Computed values

Crystal; Space group; Method; ΔE_mix vs. P1̄ BaPtS₆ and P1̄ BaPdS₆ [meV/atom]
Ba2PdPtS12; P-1; HSE; 0.388